Computed values

| crystal | system | method | remark | result |
|---|---|---|---|---|
| O vacancy near the interface of SiO₂ on the polar faces of 4H-SiC | 0.9 Å into the amorphous SiO2 from interface 1, the Si face, (0001), of 4H-SiC against SiO2, total charge 0, reaction: Si-Si + H2O → Si-OH + H-Si | r²SCAN | one path at one site in one model; the bonds that change differ from those named; an end point may not be fully relaxed; more than one step, with one saddle converged; not checked against measurements | forward activation energy 1.95 eV; backward barrier 2.20 eV |
| undercoordinated Si atom with three O neighbours near the interface in model 3 of SiO₂ on Si(001) | 3.6 Å into the amorphous SiO2 from interface 2, total charge 0, reaction: Si• + HCl → Si-Cl + H | r2SCAN+rVV10 | one path at one site in one model; the released atom ends up bonded, not free; not checked against measurements | forward activation energy 0.39 eV |